First-principles data

HSE06 hybrid DFT gives Pt₃S₃TeSe₂ (Cm) (-1.6% biaxial strain parallel to (001)) a calculated energy band gap of 0.0 eV.
DFT-LDA predicts that zinc-blende AlN (+4.5% [110]/[001] shear strain) has a directionally averaged hole effective mass (harmonic mean) of 0.692 mₑ, an E(ε) − E(0) of 12.23 meV per atom and a τ of 8.523 GPa.
SG4 predicts that SnCdPb₃Te₅ (R3m) (remark: doubtful: it includes the strain energy of another functional's geometry) has an enthalpy of formation of -0.3 eV atom⁻¹.
DFT (PBEsol) predicts that AlNi₄Hf₂Mg (P-3m1) (+1% biaxial strain parallel to (10-10)) has a density of states N(E) averaged over approximately E_F ± 0.2 eV of 0.629 states/eV per atom, an E(ε) − E(0) of 1.897 meV per atom and a mean in-plane stress σ_∥ (positive = tensile) of 2.239 GPa.
HSE06 hybrid DFT predicts that Sc8In2AlGa (Imm2) (+3% biaxial strain in the (100) plane) has a calculated energy band gap of 0.0 eV.
r2SCAN meta-GGA gives TlY₃ (Pm-3m) (-1.5% biaxial strain parallel to (111)) a density of states N(E) averaged over approximately E_F ± 0.2 eV of 1.450 states/eV per atom, a Fermi-surface average of v_F of 2.301 10⁵ m/s, an E(ε) − E(0) of 3.937 meV per atom and a mean in-plane stress σ_∥ (positive = tensile) of -1.536 GPa.
SCAN+rVV10 predicts that Al₅Ni₂Nb (I4/mmm) has a density of states N(E) averaged over approximately E_F ± 0.2 eV of 0.265 states/eV per atom.
DFT (PBEsol) predicts that Pd₇V (I4/mmm) (+3% biaxial strain parallel to (110)) (remark: doubtful: the average over energy may be far from the value at the Fermi level itself, and can even change the other way) has a density of states N(E) averaged over approximately E_F ± 0.2 eV of 1.104 states/eV per atom.
PET-OMat-S (machine-learned potential) predicts that Ba2PH (P4/nmm) (remark: without LO-TO splitting) has a highest phonon wavenumber at q = 0 (without LO–TO splitting) of 919 cm-1.
DFT (PBEsol) predicts that TaMoRu2Ni2Si6 (Cm) (+3% uniaxial strain along [001]) has a volume of 15 Å³ per atom.
DFT (PBEsol) predicts that Pt3CuAl4 (Pmmm) has a volume of 14 Å³ per atom.
optB88-vdW+SOC predicts that CoTi₂ (I4/mmm) (uniaxially strained by +2.4% along [110]) has a density of states N(E) averaged over approximately E_F ± 0.2 eV of 0.892 states/eV per atom, a maximum spin magnetic moment on a single atom of 0.295 Bohr magnetons and a largest absolute orbital contribution to an atom's magnetic moment of 0.010 Bohr magnetons.